First-principles data

According to GGA-PBEsol, Li3NbS3Se (space group R3m) has an elastic stiffness c33 of 15.32 GPa, an elastic stiffness c44 of 10.45 GPa, a Poisson's ratio (Hill) of 0.268, a v$_{L}$ (polycrystal) of 2.997 km s⁻¹, a polycrystalline transverse sound velocity of 1.687 km s⁻¹ and a θ$_{D}$ from the mean sound velocity of 184.6 K.

At the HSE03 level, HfTaS₂Te₂ (space group P3m1, No. 156) shows a DOS near E$_{F}$ (about ±0.2 eV) of 0.463 states/eV per atom.

According to TM, CdPb$_{2}$SnS$_{4}$ (space group C2/m) (remark: doubtful: it includes the strain energy of another functional's geometry) has a formation energy from the elements of -0.6 eV atom⁻¹.

At the PET-OMat-S (machine-learned potential) level, TiCo5 (space group F-43m) (on the lattice of HfCo5) shows a bulk modulus of 137 GPa.

At the SevenNet-0 (machine-learned potential) level, Ti$_{4}$IrAu (space group P4/mmm) shows a lowest optical phonon frequency at Γ (imaginary shown as negative) of 55.83 1/cm.

According to r²SCAN, Nb$_{2}$Ru$_{3}$ (space group I4/mmm) has a cell volume per atom of 16 A^3/atom.

According to r²SCAN, NbRuAl (space group Amm2) has a formation energy from the elements of -0.4 eV atom⁻¹.

According to GGA-PBEsol, SrCaO$_{2}$ (space group P$\bar{3}$m1) has a cell volume per atom of 15 A^3/atom.

At the HSE level, strontium manganite (space group R$\bar{3}$c) (remark: not the ground state) shows a net magnetic moment μ of 0.6 μ_B/atom.

At the vdW-DF2 level, Zn$_{4}$P (space group Pm$\bar{3}$m) shows a DOS near E$_{F}$ (about ±0.2 eV) of 0.510 states/eV per atom, an elastic stiffness c11 of 7.37 GPa, an elastic stiffness c12 of 14.24 GPa and an elastic stiffness c44 of -1.97 GPa.

At the GGA-PBEsol level, Ag$_{3}$GeF$_{7}$ (space group R3m) (+1.5% uniaxial strain along [11-20]) shows a c lattice constant of 9.774 Å, a ρ of 6.164 g/cc, a mean nearest-neighbour (NN) spacing of 2.048 Å, a shortest center-to-vertex distance in the Ag coordination polyhedron of 2.389 Å, a distance from Ag to its farthest first-shell neighbor of 2.598 Å and a ⟨ε$_{⊥}$⟩ of -0.616 %.

At the r²SCAN level, MoNi$_{5}$ (space group P$\bar{6}$2m) shows a DOS near E$_{F}$ (about ±0.2 eV) of 1.105 states/eV per atom.

According to HSE, Mg$_{2}$Cd$_{6}$S$_{5}$Se$_{3}$ (space group P3m1) has a computed electronic band gap of 1.9 eV.

According to RPA@r2SCAN, Hf2TeSe (space group P-6m2) has a formation energy from the elements of -0.9 eV atom⁻¹.

According to r²SCAN, InGaAl5P7 (space group R3m) (+1% biaxial strain in the (0001) plane) has a cell volume per atom of 22 A^3/atom.

According to HSE, MgCeRu2P2 (space group P-3m1) has a DOS near E$_{F}$ (about ±0.2 eV) of 0.549 states/eV per atom.

According to HSE, SrPtPb (space group P6$_{3}$/mmc) (remark: doubtful: it includes the strain energy of another functional's geometry) has an energy per atom referenced to the P213 structure of -3.48 meV per atom.

According to rVV10, C$_{6}$H$_{10}$N$_{2}$O$_{4}$ (space group Ibam) (at 4.5 GPa) (remark: without LO-TO splitting) has a top zone-centre optical mode of 3153 1/cm.

At the GGA-PBEsol level, Pt$_{2}$Cu$_{7}$ (space group Immm) shows a cell volume per atom of 12 A^3/atom.

At the GGA-PBEsol level, Na2PuCl6 (space group C2/m) shows a ρ of 3.244 g/cc, a mean nearest-neighbour (NN) spacing of 2.608 Å, an a-axis lattice constant of 12.13 Å, a unit cell dimension b of 7.285 Å, a c lattice constant of 6.735 Å and a lattice parameter β (conventional cell) of 120.1 deg.

According to GGA-PBEsol, HfScCu$_{2}$Si$_{2}$ (space group P2$_{1}$/m) has a cell volume per atom of 15 A^3/atom.

At the GGA-PBEsol level, MgGaSiN3 (space group Cc) (-1% biaxial strain in the (001) plane) shows a cell volume per atom of 11 A^3/atom.

According to r2SCAN+rVV10, Co4NiVS8 (space group R3m) (+3% biaxial strain in the (0001) plane, other dimensions held) has a net magnetic moment μ of 0.2 μ_B/atom.

At the r²SCAN level, Lu$_{4}$Pd$_{5}$In (space group P4/mmm) (on the lattice of Sc4Pd5In) shows a mean nearest-neighbour (NN) spacing of 2.838 Å and an average Lu-site bond length (8 nearest neighbors) of 2.866 Å.